crystal & system & functional & remark & Sn_Rh–V_Rh pair migration barrier along [-101] [eV] & Sn_Rh–V_Rh pair migration barrier along [1-21] [eV] \\
\hline
Sn diffusion along the coincidence interface of Rh(111) with Ti-terminated TiN(111) & matched at 16:13 surface cells, rotated by 13.9°, TiN strained by -0.4% and -0.4% & r²SCAN & this method missed its lab check; an idealized interface; metastable, as the host can rebuild around the defect & 1.93 & 1.93 \\